{"formula": "W2MoV3Si3", "sg": "I4mm", "xc": "DFT-r2SCAN", "average volume per atom [Å^3/atom]": 14}